DFT results

compound  space group  functional  result
SrYScTe4  P2/m  r²SCAN+rVV10  second-order elastic constant C11 79.7 GPa; second-order elastic constant C12 19.9 GPa; second-order elastic constant C13 23.8 GPa; second-order elastic constant C22 73.6 GPa; second-order elastic constant C23 19.2 GPa; second-order elastic constant C33 51.9 GPa
Rb2NaMoF6  Fm-3m  r²SCAN+U  electron effective mass 0.51 m_0